First-principles data

At the r2SCAN+D3(BJ)-ATM level, Sn2O3 (#12) shows a volume per atom of 16 Å^3/atom.
At the DFT-PBEsol level, the TiVRuSn(110) surface (#216) (8.9 Å thick film) shows a D(E) averaged from about 0.2 eV below to about 0.2 eV above EF of 0.861 states/eV per atom, a degree of spin polarisation around EF of 28.74 % and a largest single-site spin moment (m_max) of 2.269 μB.
At the DFT-PBEsol level, ZnSnPSb (#9) shows a B0 of 58 GPa.
At the TM level, a neutral Y-on-Sc antisite in Y3ScO6 (#36) (simulation box of 40 atoms) shows a computed widest DOS gap near the Fermi level EF of 3.819 eV and a computed energy separation between the highest filled and lowest empty states of 3.819 eV.
At the DFT-r2SCAN level, a neutral O vacancy in RaFeTeO6 (P312) (27-atom cell, from the pure elements) shows a defect formation enthalpy ΔHf of 2.7 eV.
According to DFT-PBEsol, the SrCa2Au3(110) surface (#123) (12.9 Å thick film) has a workfunction of 2.8 eV.
According to DFT-PBEsol, GeGa2Te4 (#82) (remark: doubtful: the gap is so narrow that the bands may be crossed or inverted) has a computed energy band gap of 0.1 eV.
At the DFT-r2SCAN level, a neutral Ba vacancy in BaAu2Ga2 (P4/nmm) (40-atom cell) shows a D(E) averaged from about 0.4 eV below to about 0.4 eV above EF of 0.504 states/eV per atom.
At the DFT-PBEsol level, a neutral vacant vanadium site in V2Ni9Ge (#123) (supercell size: 48 atoms, reference: pure elements) shows a defect formation enthalpy ΔHf of 1.1 eV.
At the HSE12 level, a 2D form of Hf3S2SeTe3 shows a computed widest DOS gap near the Fermi level EF of 0.761 eV and a computed energy separation between the highest filled and lowest empty states of 0.761 eV.
According to DFT-r2SCAN, the MoAs(11-20) surface (#187) (5.0 Å thick film) has a computed energy band gap of 0.0 eV.
According to DFT-PBEsol, Sn at the Ge position in Zr4NiGe (#97) (1 of 4 replaced) has a D(E) averaged from about 0.4 eV below to about 0.4 eV above EF of 1.106 states/eV per atom.
At the MACE-MPA-0+D3(BJ) (machine-learned potential) level, P at the N position in CaSnN2 (#122) (1 of 16 replaced) shows a ΔE_sub of 0.4 eV.
According to DFT-HSE06, Fe at the Ru position in BaNiRuGe2 (#119) (1 of 5 replaced) has a D(E) averaged from about 0.4 eV below to about 0.4 eV above EF of 0.251 states/eV per atom.
At the DFT (LDA) level, SrCuZnGe2 (P4/nmm) (remark: doubtful) shows a D(E) averaged from about 0.2 eV below to about 0.2 eV above EF of 0.299 states/eV per atom.
At the DFT-PBEsol level, Sr4PoS3 (Pm-3m) shows a B0 of 45 GPa.
According to LAK, IrPb4 (#125) has a volume per atom of 30 Å^3/atom.
At the optB88-vdW level, a neutral C vacancy in a sheet of NiCuC4N4 (20-atom cell) shows an ionization potential (IP) of 6.4 eV.
According to DFT (LDA), the MgNi6Ge6(10-11) surface (#191) (11.4 Å thick film) (remark: doubtful: it includes the strain energy of another functional's geometry) has a surface energy σ of 1.3 J/m2.
According to DFT-r2SCAN, TaAlSi (#153) has a heat of formation of -0.3 eV/atom.
At the r2SCAN+D3(BJ)-ATM level, Rh substituting for Cu in ilmenite-type CuVO3 (R-3) (1 in 8) (remark: doubtful: it includes the strain energy of another functional's geometry) shows a ΔE_sub of 1.0 eV.
At the DFT-PBEsol level, Te at the Zn position in kesterite-type Cu2ZnSnS4 (1 of 4 replaced) shows a ΔE_sub of 3.3 eV.
At the HSEsol level, DyCo2Ge2 (I4/mmm) shows a net spin moment of 1.0 μB per atom.
At the PET-MAD-S 1.6 (machine-learned potential) level, MgSc3In (#63) (remark: without LO-TO splitting) shows a top zone-centre optical mode of 264 cm⁻¹.